| crystal | space group | system | method | remark | substitution energy [eV] |
|---|---|---|---|---|---|
| Al4PAs3 | Amm2 | Sb substituting for As (site 2 of 2), 1 in 12 | SevenNet-0 (machine-learned potential) | - | 0.83 |
| zirconium tantalum carbide (Zr₂Ta₅C₇) | P-1 | vanadium atom occupying a tantalum lattice site (site 1 of 3), 1-in-10 replacement | PET-OMat-S (machine-learned potential) | - | 0.84 |
| Cu3PTe4 | I-42m | Zn substituting for Cu (site 1 of 2), 1 in 12 | DFT (r2SCAN) | - | -0.27 |
| yttrium lutetium oxide (YLuO₃) | P3m1 | zirconium atom occupying an yttrium lattice site (Zr_{Y}), 1-in-6 replacement | PET-OMat-S+D3(BJ) (machine-learned potential) | - | 1.31 |
| AlB2-type NbB₂ | P6/mmm | titanium atom occupying a niobium lattice site (Ti_{Nb}), biaxial ε_∥ = +1.2% on (0001), doping level 1/8 | DFT-PBEsol | - | -1.09 |
| Ta2NbGe6 | C222 | V substituting for Ta, 1 in 8 | DFT-PBE | - | 0.26 |
| A15 Mo₃Si | - | bismuth atom occupying a silicon lattice site (Bi_{Si}), 1-in-8 replacement | PET-MAD-S 1.6 (machine-learned potential) | - | 3.16 |
| SnSSe | P3m1 | aluminum atom occupying a tin lattice site (Al_{Sn}) (next to 6 S), 1-in-8 replacement | DFT (LDA) | - | -0.99 |
| gallium aluminum nitride (Ga₂AlN₃) | P3m1 | carbon atom occupying a nitrogen lattice site (C_{N}) (next to 4 Ga), biaxial ε_∥ = +4.5% in (0001) ({111} in cubic indices), 1/12 substitution | optB88-vdW | doubtful: it includes the strain energy of another functional's geometry | 3.68 |
| gallium aluminum oxide (Ga₃AlO₆) | R3 | lead atom occupying an aluminum lattice site (Pb_{Al}), 1-in-4 replacement | DFT-PBE | - | 7.39 |
| intermetallic ZrAl₃ | C2/m | hafnium atom occupying a zirconium lattice site (Hf_{Zr}), 1-in-8 replacement | DFT-PBEsol | - | 0.39 |
| CuAu-I AlInAs₂ | - | zinc atom occupying an indium lattice site (Zn_{In}), 1-in-8 replacement | DFT-PBEsol | - | 0.55 |